Task: estimate the r2SCAN result for a (110) slab of CaNbRh2 (around 9 Å in thickness, indices relative to the ordered structure's axes, outermost Ca exchanged for Li).
Answer: density of states within about 0.2 eV of the Fermi energy 0.909 states/eV per atom

Q: What does vdW-DF-cx give for FeNi3B2 (C2)?
A: The density of states within about 0.4 eV of the Fermi energy is 0.707 states/eV per atom, the electron spin polarization in an energy window around EF is -24.44 % and the largest single-site spin moment (m_max) is 1.890 μB.

Q: What does HSE06 give for a (100) slab of Gd2BiO2 (I4/mmm) (t_film = 3.9 Å) (remark: doubtful)?
A: The density of states within about 0.2 eV of the Fermi energy is 0.208 states/eV per atom and the electron spin polarization in an energy window around EF is -74.35 %.

Q: What does LDA give for wurtz-stannite Ag2CdSiS4?
A: The heat of formation is -0.54 eV/atom.

Task: estimate the optPBE-vdW result for a (110) slab of Fe5Pt4Ni (Pmmm) (t_film = 8.6 Å).
Answer: work function 5.21 eV

Q: What does r2SCAN give for RbKSc2S4 (P-6m2)?
A: The unit cell dimension a is 3.835 Å and the c lattice constant is 14.86 Å.

Q: What does PBEsol give for YZrBi (I4/mmm)?
A: The K0 is 80 GPa.

Q: What does optB88-vdW give for a Pb atom occupying an Au lattice site (site 4 of 4) in Ba2Au5As3 (C222) (1 of 15 replaced)?
A: The density of states within about 0.4 eV of the Fermi energy is 0.366 states/eV per atom.

Task: estimate the PBEsol result for a neutral Se vacancy defect (site 2 of 3) in W3MoS2Se6 (P-6m2) (vs. pure elements, 36 atoms/cell) (remark: doubtful: it includes the strain energy of another functional's geometry).
Answer: defect formation energy 3.09 eV

Task: estimate the HSE06 result for the (010) surface of Ag3MnF7 (Cm) (7.1 Å film).
Answer: largest single-site spin moment (m_max) 2.677 μB

Q: What does r2SCAN give for Si substituting for As in In4NPAs2 (P-42m) (1 in 8)?
A: The unit cell dimension a is 5.748 Å, the c lattice constant is 5.821 Å, the average nearest-neighbor distance at the 4-coordinate dopant site is 2.575 Å and the change in cell volume per atom is -0.122 %.

Task: estimate the HSE06 result for a Bi atom occupying a Te lattice site in Ag2CdSiSe2Te2 (Fmm2) (1 of 8 replaced) (remark: doubtful: it includes the strain energy of another functional's geometry).
Answer: substitution energy E_sub 1.57 eV

Task: estimate the HSE06 result for a (001) slab of VAu8 (I4/mmm) (t_film = 4.0 Å) (remark: not the ground state).
Answer: calculated energy band gap 0.00 eV

Task: estimate the r2SCAN result for a neutral Se vacancy defect (site 1 of 3) in Ba2HfSe4 (P2_1/m) (28-atom supercell).
Answer: calculated largest eigenvalue gap in the neighborhood of the Fermi level 2.062 eV and calculated electronic gap between occupied and empty levels 0.540 eV

Q: What does r2SCAN give for a Mg atom occupying a Zn lattice site (14-fold site) in Y4FeZn3 (P4/mmm) (1 of 12 replaced) (remark: doubtful)?
A: The density of states within about 0.4 eV of the Fermi energy is 0.830 states/eV per atom, the total spin moment per cell is 6.571 μB and the largest single-site spin moment (m_max) is 3.013 μB.

Q: What does r2SCAN give for a Co atom occupying a Si lattice site in eulytite (bismuth orthosilicate) (1 of 6 replaced)?
A: The total spin moment per cell is 5 μB and the largest single-site spin moment (m_max) is 3.059 μB.

Task: estimate the PBEsol result for the (101) surface of Y6In3O2 (I4/mmm) (13.7 Å film).
Answer: work function 2.76 eV

Task: estimate the HSE06 result for a (110) slab of ordered MgSe0.5Te0.5 (I-42d) (t_film = 8.8 Å).
Answer: surface energy per unit area 0.40 J/m^2

Task: estimate the SevenNet-l3i5 (machine-learned potential) result for a neutral In vacancy defect in Ti6InBi (Pm-3) (vs. pure elements, 32 atoms/cell).
Answer: defect formation energy 2.62 eV

Q: What does BLYP give for a (100) slab of CuIrS2 (C2/m) (t_film = 11.7 Å) (remark: doubtful: it includes the strain energy of another functional's geometry)?
A: The surface energy per unit area is 0.71 J/m^2.

Task: estimate the BEEF-vdW result for a Ru atom occupying a Co lattice site (4-fold site) in YCo2P2 (P4/nmm) (1 of 16 replaced) (remark: doubtful: it includes the strain energy of another functional's geometry).
Answer: substitution energy E_sub -0.14 eV

Q: What does r²SCAN+SOC give for a Sn atom occupying a Ge lattice site in Ba2Mg6Ge3 (P31m) (1 of 9 replaced)?
A: The density of states within about 0.4 eV of the Fermi energy is 0.354 states/eV per atom.

Task: estimate the PBEsol result for an O atom occupying a B lattice site (6-fold site) in TaFeB (P31m) (1 of 9 replaced).
Answer: density of states within about 0.4 eV of the Fermi energy 0.493 states/eV per atom, electron spin polarization in an energy window around EF 12.80 % and largest single-site spin moment (m_max) 0.409 μB

Task: estimate the r²SCAN+D3(BJ) result for Hg7Se2Te5 (P1).
Answer: calculated electronic gap between occupied and empty levels 0.000 eV